Calculated properties

PBE gives PdTeSe [P3m1] (remark: doubtful: it includes the strain energy of another functional's geometry) an energy of mixing from PdTe2 and PdSe2 in the P-3m1 structure of -17.63 meV/atom.